DFT results

compound & theory & work of separation (WoS) [J/m^2] & d$_{min}$ (film–substrate) [Å] & interfacial dipole [eV] \\
\hline
tetragonal WO$_{3}$(001)/α-CdP$_{2}$(100) & r2SCAN+rVV10 & 0.563 & 2.24 & 1.57 \\